With r2SCAN+rVV10, we obtain for Pca21-phase Hf0.5Zr0.5O2 doped with 3.12% La and 3.12% Gd (cation-site basis) and containing 1.56% compensating O vacancies (O-site basis) (zero stress, one Hf15Zr15LaGdO63 SQS supercell, coherent switching, oxygen moving across the cation planes, Pbcm pathway) (remark: not checked against measurements) a switching barrier of 138.7 meV per formula unit, an energy of the reversed state relative to the start, with the dopants left in place of -3.3 meV per formula unit and a spontaneous polarization (half the charge switched along c) of 65.5 μC/cm².
Calculations on wurtzite-structure AlN containing 8.33 at.% magnesium and 8.33 at.% germanium relative to total cations (zero pressure, single Al40Mg4Ge4N48 SQS realization, lowest switching path found with all atoms free to move independently, 48 f.u.) with r2SCAN+rVV10 (remark: not checked against measurements) yield a switching barrier of 88.4 meV per formula unit.
Calculations on polar Pca2₁ orthorhombic ZrO2 ((101) film, εxx = εyy = +2%, lowest unconstrained switching pathway found, 32 f.u. switched) with GGA-PBEsol (remark: not checked against measurements; its saddle is one of uniform reversal) yield a switching barrier of 25.5 meV per formula unit.
With r²SCAN, we obtain for Ga/P co-substituted Pca2₁ Hf0.5Zr0.5O2 (Ga on 3.12% of cation sites, P on 3.12% of cation sites) (zero stress, one Hf15Zr15GaPO64 SQS supercell, coherent switching, oxygen moving across the cation planes, Pbcm pathway) (remark: not checked against measurements) a switching barrier of 164.0 meV per formula unit, an energy of the reversed state relative to the start, with the dopants left in place of 1.9 meV per formula unit and a spontaneous polarization (half the charge switched along c) of 78.8 μC/cm².
With HSE06 on r2SCAN+rVV10 geometries, we obtain for wurtzite AlN with Mg on 16.7% of the cation sites and Zr on 16.7% of the cation sites ((0001) film at -1% biaxial strain, one quasi-random Al32Mg8Zr8N48 cell, lowest unconstrained path found for polarization reversal in 48 formula units) (remark: not checked against measurements) a switching barrier of 62.6 meV per formula unit.
Calculations on polar orthorhombic (Pca21) HfO2 with Gd on 6.25% of the cation sites and compensating vacancies on 1.56% of the O sites ((001) epitaxial film, +3% biaxial strain, alloy modeled by one Hf30Gd2O63 SQS, polarization reversal of 32 formula units along the lowest path found without constraints) with HSE06 on r2SCAN+rVV10 geometries (remark: not checked against measurements; the path passes a structure below both polar states; its saddle is one of uniform reversal) yield a switching barrier of 19.0 meV per formula unit.
Calculations on Ca/W co-substituted Pca2₁ HfO2 (Ca on 3.12% of cation sites, W on 3.12% of cation sites) (zero pressure, single Hf30CaWO64 SQS realization, lowest switching path found with all atoms free to move independently, 32 f.u.) with HSE06 on r2SCAN+rVV10 geometries (remark: not checked against measurements; its saddle is one of uniform reversal) yield a switching barrier of 49.1 meV per formula unit.
Calculations on polar orthorhombic (Pca21) Hf0.5Zr0.5O2 with Ga on 12.5% of the cation sites and compensating vacancies on 3.12% of the O sites ((111) epitaxial film, +2% biaxial strain, alloy modeled by one Hf14Zr14Ga4O62 SQS, polarization reversal of 32 formula units along the lowest path found without constraints) with HSE06 on r2SCAN+rVV10 geometries (remark: not checked against measurements; the polar phase is strongly distorted) yield a switching barrier of 66.1 meV per formula unit.